Calculated properties

When Sb4Te3 in R-3m is calculated with r2SCAN+rVV10, the volumetric mass density is 6.41 g/cm³, the energy above the convex hull of competing phases is 6 meV atom⁻¹, the cohesive energy of the solid is 2.76 eV per atom and the electronic DOS g(EF) is 0.03 per eV per atom.
We ran r2SCAN meta-GGA on LaPt4Hg in F-43m and found that its volumetric mass density is 16.37 g/cm³, its energy above the convex hull of competing phases is -77 meV atom⁻¹, its cohesive energy of the solid is 5.38 eV per atom and its electronic DOS g(EF) is 0.29 per eV per atom.
When LiCaZnSiC6 in P-3m1 is calculated with r2SCAN meta-GGA, the volumetric mass density is 2.84 g/cm³, the energy above the convex hull of competing phases is -11 meV atom⁻¹, the cohesive energy of the solid is 5.74 eV per atom and the electronic DOS g(EF) is 0.14 per eV per atom.
When tungsten difluoride dioxide in Cmcm is calculated with r2SCAN+rVV10, the volumetric mass density is 6.78 g/cm³ and the cohesive energy of the solid is 5.81 eV per atom.
When Rb4Ta5W10N20 in Amm2 is calculated with r2SCAN+rVV10, the volumetric mass density is 12.03 g/cm³, the energy above the convex hull of competing phases is 32 meV atom⁻¹, the cohesive energy of the solid is 6.57 eV per atom and the electronic DOS g(EF) is 0.09 per eV per atom.
When Sc3Re2Si3 in Cmcm is calculated with r2SCAN meta-GGA, the volumetric mass density is 7.18 g/cm³, the energy above the convex hull of competing phases is 76 meV atom⁻¹, the cohesive energy of the solid is 5.81 eV per atom and the electronic DOS g(EF) is 0.50 per eV per atom.
We ran r2SCAN+rVV10 on Rb5YBi4Te2Se8 in R-3m and found that its volumetric mass density is 5.68 g/cm³, its energy above the convex hull of competing phases is 44 meV atom⁻¹ and its cohesive energy of the solid is 3.31 eV per atom.
When Ag15Cd4O20 in P4/m is calculated with r2SCAN meta-GGA, the volumetric mass density is 7.91 g/cm³, the energy above the convex hull of competing phases is 100 meV atom⁻¹, the cohesive energy of the solid is 2.95 eV per atom and the electronic DOS g(EF) is 0.38 per eV per atom.
When TlBa6TiRu4O18 in P-3m1 is calculated with r2SCAN+rVV10, the volumetric mass density is 6.64 g/cm³, the energy above the convex hull of competing phases is 22 meV atom⁻¹, the cohesive energy of the solid is 5.58 eV per atom and the electronic DOS g(EF) is 0.12 per eV per atom.
We ran r2SCAN+rVV10 on Nb3MoInB4 in Immm and found that its volumetric mass density is 7.77 g/cm³, its energy above the convex hull of competing phases is 40 meV atom⁻¹, its cohesive energy of the solid is 6.68 eV per atom and its electronic DOS g(EF) is 0.35 per eV per atom.
When Ta3V2BeSi3 in Pnma is calculated with r2SCAN meta-GGA, the volumetric mass density is 9.76 g/cm³, the energy above the convex hull of competing phases is 73 meV atom⁻¹, the cohesive energy of the solid is 6.22 eV per atom and the electronic DOS g(EF) is 0.45 per eV per atom.
When SrZnAsF in P4/nmm is calculated with r2SCAN meta-GGA, the volumetric mass density is 5.35 g/cm³, the energy above the convex hull of competing phases is -17 meV atom⁻¹ and the cohesive energy of the solid is 3.86 eV per atom.
We ran HSEsol on Y8(CN2)3N6 in P-31m and found that its volumetric mass density is 4.55 g/cm³ and its energy above the convex hull of competing phases is 84 meV atom⁻¹.
When WMo2Fe3Ge3 in P3m1 is calculated with r2SCAN meta-GGA, the volumetric mass density is 9.68 g/cm³, the energy above the convex hull of competing phases is 81 meV atom⁻¹ and the cohesive energy of the solid is 5.00 eV per atom.
When K2Nb6P3S6 in P-62m is calculated with r2SCAN meta-GGA, the volumetric mass density is 4.57 g/cm³, the energy above the convex hull of competing phases is 94 meV atom⁻¹, the cohesive energy of the solid is 5.25 eV per atom and the electronic DOS g(EF) is 0.17 per eV per atom.
When ZnAlBO4 in Pnma is calculated with r2SCAN meta-GGA, the volumetric mass density is 4.52 g/cm³, the energy above the convex hull of competing phases is 42 meV atom⁻¹ and the cohesive energy of the solid is 5.82 eV per atom.
When Zr8N7 in C2/m is calculated with r2SCAN meta-GGA, the volumetric mass density is 7.11 g/cm³, the energy above the convex hull of competing phases is 1 meV atom⁻¹, the cohesive energy of the solid is 7.11 eV per atom and the electronic DOS g(EF) is 0.30 per eV per atom.
We ran r2SCAN+rVV10 on ZnH2 in I-42d and found that its volumetric mass density is 3.28 g/cm³ and its cohesive energy of the solid is 2.04 eV per atom.
We ran r2SCAN+rVV10 on KBa12Ir4 in Im-3 and found that its volumetric mass density is 5.08 g/cm³, its cohesive energy of the solid is 3.49 eV per atom and its electronic DOS g(EF) is 0.90 per eV per atom.
When HfCdB in R-3m is calculated with r2SCAN meta-GGA, the volumetric mass density is 10.64 g/cm³, the energy above the convex hull of competing phases is -11 meV atom⁻¹, the cohesive energy of the solid is 5.14 eV per atom and the electronic DOS g(EF) is 0.30 per eV per atom.
When Ba6Lu3Cu4InO10Se4 in Cm is calculated with r2SCAN meta-GGA, the volumetric mass density is 7.13 g/cm³, the energy above the convex hull of competing phases is 6 meV atom⁻¹ and the cohesive energy of the solid is 5.34 eV per atom.
We ran r2SCAN meta-GGA on TaCoGe in Pnma and found that its volumetric mass density is 12.57 g/cm³, its energy above the convex hull of competing phases is 116 meV atom⁻¹, its cohesive energy of the solid is 5.85 eV per atom and its electronic DOS g(EF) is 0.22 per eV per atom.
When Co3Ni2Ge3B in P63/mcm is calculated with r2SCAN meta-GGA, the volumetric mass density is 8.60 g/cm³, the energy above the convex hull of competing phases is 155 meV atom⁻¹, the cohesive energy of the solid is 4.64 eV per atom and the electronic DOS g(EF) is 0.26 per eV per atom.
When GdCd7Zn8AsTe7Se8 in R3m is calculated with r2SCANh, the volumetric mass density is 5.54 g/cm³ and the energy above the convex hull of competing phases is 68 meV atom⁻¹.
When neodymium tantalate in I-4 is calculated with r2SCAN meta-GGA, the volumetric mass density is 7.64 g/cm³ and the energy above the convex hull of competing phases is 116 meV atom⁻¹.
When full-Heusler LiPd2Si is calculated with r2SCAN meta-GGA, the volumetric mass density is 7.99 g/cm³, the energy above the convex hull of competing phases is -28 meV atom⁻¹, the cohesive energy of the solid is 4.29 eV per atom and the electronic DOS g(EF) is 0.38 per eV per atom.
When Ca5Pd24Ag3 in Cmm2 is calculated with r2SCAN meta-GGA, the volumetric mass density is 9.72 g/cm³, the cohesive energy of the solid is 3.99 eV per atom and the electronic DOS g(EF) is 0.946 per eV per atom.
When Zr3Hg2CN in R3m is calculated with r2SCAN meta-GGA, the volumetric mass density is 9.89 g/cm³, the energy above the convex hull of competing phases is 23 meV atom⁻¹, the cohesive energy of the solid is 5.31 eV per atom and the electronic DOS g(EF) is 0.35 per eV per atom.
We ran r2SCAN meta-GGA on magnesium pyroarsenate in P21/c and found that its volumetric mass density is 3.99 g/cm³, its energy above the convex hull of competing phases is 5 meV atom⁻¹ and its cohesive energy of the solid is 4.68 eV per atom. Experiment gives Mg2As2O7 (thortveitite type, C2/m) a density of 4.004 g/cm³ (X-ray density).
We ran r2SCAN meta-GGA on BeCN2 in I4122 and found that its volumetric mass density is 1.43 g/cm³, its energy above the convex hull of competing phases is 425 meV atom⁻¹ and its cohesive energy of the solid is 5.42 eV per atom.
We ran r2SCAN+rVV10 on CdCoS2 in I-42d and found that its volumetric mass density is 4.63 g/cm³, its energy above the convex hull of competing phases is 23 meV atom⁻¹ and its cohesive energy of the solid is 3.74 eV per atom.
We ran r2SCAN meta-GGA on Y5Rh3 in P4/mmm and found that its volumetric mass density is 6.50 g/cm³, its cohesive energy of the solid is 5.26 eV per atom and its electronic DOS g(EF) is 0.829 per eV per atom.